{"compound": "amorphous SiO2 with 4.1 OH per nm²", "system": "reaction O-H* + SiMe2Cl2 → O-SiMe2Cl* + HCl (SiMe2Cl2 = dichlorodimethylsilane), 1.45 nm² cell", "method": "ωB97M-V//r2SCAN+rVV10 with a CCSD(T) cluster correction", "remark": "r2SCAN+rVV10 missed its lab check on barriers; one patch of a glass that a learned potential made; the reference surface relaxed to a lower form; the slab has a lower form", "transition-state energy (relative to the separated reactants) [eV]": 0.30}